orthorhombic Ba5In4Te4Se7 in Imm2 | r2SCAN+rVV10 | Ba 5p electron count per atom (filled states) 6.0 | occupied Ba 5p band centre relative to the VBM -12.62 eV | In 5s electron count per atom (filled states) 1.1 | occupied In 5s band centre relative to the VBM -5.80 eV | In 5p electron count per atom (filled states) 1.7 | Te 5s electron count per atom (filled states) 1.7
tetragonal ScTiCoRu in P4mm | DFT (r2SCAN) | Ru 4d electron count per atom (filled states) 7.5 | Ru 4d-band center vs. EF (occupied states) -2.56 eV
C12H16FeN6O2S2 in P-1 | r2SCAN+rVV10 | Fe 3d electron count per atom (filled states) 6.5 | occupied Fe 3d band centre relative to the VBM -1.04 eV | C 2p electron count per atom (filled states) 2.5 | occupied C 2p band centre relative to the VBM -5.95 eV | O 2p electron count per atom (filled states) 5.0 | occupied O 2p band centre relative to the VBM -6.23 eV
rhombohedral Rb4CeDy3S8 in R-3m | r2SCAN+rVV10 | S 3p electron count per atom (filled states) 4.9 | occupied S 3p band centre relative to the VBM -3.30 eV
alpha-potassium yttrium double tungstate | DFT (r2SCAN) | O 2p electron count per atom (filled states) 4.8 | occupied O 2p band centre relative to the VBM -2.01 eV
monoclinic Mg2Zn3Ga8 in C2/m | DFT (r2SCAN) | Zn 3d electron count per atom (filled states) 9.9 | Zn 3d-band center vs. EF (occupied states) -7.91 eV | Ga 4s electron count per atom (filled states) 1.2 | Ga 4s-band center vs. EF (occupied states) -6.55 eV | Ga 4p electron count per atom (filled states) 2.5 | Ga 4p-band center vs. EF (occupied states) -3.66 eV
hexagonal La3CoIn3Sn2 in P-62m | DFT (r2SCAN) | La 5d electron count per atom (filled states) 2.2 | La 5d-band center vs. EF (occupied states) -2.07 eV | La 4f electron count per atom (filled states) 0.1 | La 4f-band center vs. EF (occupied states) -1.50 eV | Co 3d electron count per atom (filled states) 7.8 | Co 3d-band center vs. EF (occupied states) -1.91 eV
triclinic Eu2Co(SO4)2(TeO3)2 in P-1 | r2SCAN+U | Te 5s electron count per atom (filled states) 1.3 | Te 5s-band center vs. EF (occupied states) -8.63 eV | Te 5p electron count per atom (filled states) 1.9 | Te 5p-band center vs. EF (occupied states) -4.64 eV | S 3p electron count per atom (filled states) 1.2 | S 3p-band center vs. EF (occupied states) -7.24 eV
monoclinic Sc2Pd2Ga3Al in Cm | DFT (r2SCAN) | Ga 4p electron count per atom (filled states) 2.4 | Ga 4p-band center vs. EF (occupied states) -3.08 eV | Al 3p electron count per atom (filled states) 2.3 | Al 3p-band center vs. EF (occupied states) -3.15 eV
monoclinic CsScGeTe3 in P21/m | r2SCAN+rVV10 | Ge 4p electron count per atom (filled states) 2.3 | Te 5s electron count per atom (filled states) 1.8 | occupied Te 5s band centre relative to the VBM -10.75 eV | Te 5p electron count per atom (filled states) 4.6 | occupied Te 5p band centre relative to the VBM -2.18 eV
rhombohedral In2Ta2NbSe6 in R32 | DFT (r2SCAN) | In 5s electron count per atom (filled states) 1.7 | In 5s-band center vs. EF (occupied states) -3.97 eV | In 5p electron count per atom (filled states) 1.1 | Ta 5d electron count per atom (filled states) 4.0 | Ta 5d-band center vs. EF (occupied states) -2.82 eV | Nb 4d electron count per atom (filled states) 4.2
orthorhombic Sc11Pt4Al9 in Cmmm | DFT (r2SCAN) | Sc 3d electron count per atom (filled states) 1.9 | Sc 3d-band center vs. EF (occupied states) -2.15 eV | Pt 5d electron count per atom (filled states) 8.9 | Pt 5d-band center vs. EF (occupied states) -4.13 eV | Al 3p electron count per atom (filled states) 2.5 | Al 3p-band center vs. EF (occupied states) -2.59 eV
rhombohedral AuTi5N4 in R-3m | DFT (r2SCAN) | Au 5d electron count per atom (filled states) 9.6 | Au 5d-band center vs. EF (occupied states) -4.83 eV | Ti 3d electron count per atom (filled states) 2.6 | Ti 3d-band center vs. EF (occupied states) -3.49 eV | N 2p electron count per atom (filled states) 4.2 | N 2p-band center vs. EF (occupied states) -5.64 eV
KNaGa2I4 in P2/m | r2SCAN+rVV10 | K 3p electron count per atom (filled states) 6.0 | occupied K 3p band centre relative to the VBM -13.29 eV | Ga 4s electron count per atom (filled states) 2.0 | occupied Ga 4s band centre relative to the VBM -3.39 eV | Ga 4p electron count per atom (filled states) 1.0 | I 5p electron count per atom (filled states) 5.4
FrIrTeO6 in Imma | DFT (r2SCAN) | O 2p electron count per atom (filled states) 4.9 | occupied O 2p band centre relative to the VBM -3.74 eV
tetragonal Ba2AgS2I2 in I4/mmm | r2SCAN+rVV10 | Ag 4d electron count per atom (filled states) 9.6 | Ag 4d-band center vs. EF (occupied states) -4.20 eV | Ba 5p electron count per atom (filled states) 6.0 | Ba 5p-band center vs. EF (occupied states) -12.64 eV | S 3p electron count per atom (filled states) 5.1 | S 3p-band center vs. EF (occupied states) -2.06 eV
hexagonal MgV6Ge6 in P6/mmm | DFT (r2SCAN) | V 3d electron count per atom (filled states) 4.0 | V 3d-band center vs. EF (occupied states) -1.74 eV | Ge 4s electron count per atom (filled states) 1.5 | Ge 4s-band center vs. EF (occupied states) -8.91 eV | Ge 4p electron count per atom (filled states) 3.0 | Ge 4p-band center vs. EF (occupied states) -3.18 eV
orthorhombic Y2Zn2Ga3 in Cmcm | DFT (r2SCAN) | Y 4d electron count per atom (filled states) 2.2 | Y 4d-band center vs. EF (occupied states) -2.21 eV | Zn 3d electron count per atom (filled states) 9.9 | Zn 3d-band center vs. EF (occupied states) -7.69 eV | Ga 4s electron count per atom (filled states) 1.2 | Ga 4s-band center vs. EF (occupied states) -6.87 eV
orthorhombic NbW2Si6 in C222 | DFT (r2SCAN) | Nb 4d electron count per atom (filled states) 4.8 | Nb 4d-band center vs. EF (occupied states) -3.26 eV | W 5d electron count per atom (filled states) 5.4 | W 5d-band center vs. EF (occupied states) -3.48 eV | Si 3p electron count per atom (filled states) 2.7 | Si 3p-band center vs. EF (occupied states) -5.15 eV
MgVO(PO4) in P-1 | r2SCAN+U | V 3d electron count per atom (filled states) 3.1 | occupied V 3d band centre relative to the VBM -2.55 eV | P 3p electron count per atom (filled states) 1.0 | occupied P 3p band centre relative to the VBM -7.97 eV | O 2p electron count per atom (filled states) 5.1 | occupied O 2p band centre relative to the VBM -5.29 eV
monoclinic Sr2GaBiP in P21/m | r2SCAN+rVV10 | Ga 4s electron count per atom (filled states) 1.3 | Ga 4s-band center vs. EF (occupied states) -6.96 eV | Ga 4p electron count per atom (filled states) 2.4 | Bi 6s electron count per atom (filled states) 1.7 | Bi 6s-band center vs. EF (occupied states) -11.21 eV | Bi 6p electron count per atom (filled states) 4.0
triclinic V6O5F19 in P1 | r2SCAN+U+rVV10 | V 3d electron count per atom (filled states) 2.7 | occupied V 3d band centre relative to the VBM -4.67 eV | O 2p electron count per atom (filled states) 4.5 | occupied O 2p band centre relative to the VBM -3.38 eV | F 2p electron count per atom (filled states) 5.4 | occupied F 2p band centre relative to the VBM -3.73 eV
CaEuFeNbO6 in F-43m | r2SCAN+U | Nb 4d electron count per atom (filled states) 2.6 | Nb 4d-band center vs. EF (occupied states) -6.30 eV | O 2p electron count per atom (filled states) 5.0 | O 2p-band center vs. EF (occupied states) -4.76 eV
tetragonal ScZrSb in I4/mmm | DFT (r2SCAN) | Sc 3d electron count per atom (filled states) 1.9 | Sc 3d-band center vs. EF (occupied states) -1.66 eV | Zr 4d electron count per atom (filled states) 3.3 | Zr 4d-band center vs. EF (occupied states) -1.59 eV | Sb 5s electron count per atom (filled states) 1.5 | Sb 5s-band center vs. EF (occupied states) -10.11 eV